| crystal | symmetry | theory | net magnetization [μB/atom] |
|---|---|---|---|
| NiCo₃Fe₄ | Im3̄m, No. 229 | DFT-r2SCAN | 2.29 |